First-principles data

Task: estimate the r2SCAN+rVV10 result for NbNBr [R3̄m, no. 166].
Answer: formation enthalpy -1.18 eV atom⁻¹